Computed values

Task: estimate the r²SCAN+rVV10 result for a C atom (in C6H18N3Sn; bonded to 3 H and N; one of 6 alike) of reacted Sn(NMe2)4 (split into C6H18N3Sn (on Cu) and C2H6N (on Cu)) on bare Cu(100) (coverage 0.99 per nm²) (remark: other products may be lower).
Answer: min. C-H bond distance 1.09 Å, d_max(C–H) 1.11 Å, bond distance R(C–N) 1.45 Å and height h above the top non-H atom of the adsorbate-free slab 3.8 Å

Task: estimate the r²SCAN+rVV10 result for a C atom (in C6H17HfN3; bonded to 3 H and N; one of 5 alike) of the adsorbed product of the step O-Hf(NMe2)3* + O → O-Hf(NMe2)2(NMeCH2)* + OH (earlier: Hf(NMe2)4 binds at O-H and loses NMe2 as HNMe2) on hydroxylated monoclinic HfO2(-111), with 2.3 terminal OH and 2.3 bridging OH per nm² (coverage 0.76 per nm²) (remark: the product may have lower forms).
Answer: min. C-H bond distance 1.09 Å, d_max(C–H) 1.10 Å, bond distance R(C–N) 1.45 Å and height h above the top non-H atom of the adsorbate-free slab 4.0 Å

Task: estimate the r²SCAN+rVV10 result for a C atom (in C6H18N3Sn; bonded to 3 H and N; one of 6 alike) of the adsorbed product of the step Sn(NMe2)4 → Sn(NMe2)3* + NMe2* on bare Ge(100) slab with p(2×2) dimer buckling (adsorbate coverage of 0.78 per nm²) (remark: the product may have lower forms).
Answer: min. C-H bond distance 1.09 Å, d_max(C–H) 1.10 Å, bond distance R(C–N) 1.48 Å and height h above the top non-H atom of the adsorbate-free slab 2.4 Å

Task: estimate the r²SCAN+rVV10 result for a C atom (bonded to 3 H and C; C-C 1.53 Å; one of 2 alike) of intact adsorbed AlEt3 on bare W(110) (coverage 0.88 per nm²) (remark: at best metastable, as a reacted form is lower).
Answer: min. C-H bond distance 1.09 Å, d_max(C–H) 1.10 Å and height h above the top non-H atom of the adsorbate-free slab 3.6 Å

Task: estimate the r²SCAN+rVV10 result for a C atom (bonded to 3 H and C; one of 2 alike) of intact adsorbed ZnEt2 on clean monoclinic ZrO2(-111) slab (adsorbate coverage of 0.75 per nm²).
Answer: min. C-H bond distance 1.09 Å, d_max(C–H) 1.10 Å, carbon–carbon bond length 1.53 Å and height h above the top non-H atom of the adsorbate-free slab 1.8 Å